{"compound": "Cu5Co2PtNi6", "space_group": "Cm", "method": "DFT-r2SCAN", "remark": "doubtful: the cell and its end members may not have kept one structure", "alloy formation enthalpy from the Cm parent compounds Cu5Co3Ni6 and Cu5Pt3Ni6 [meV/atom]": 11.69}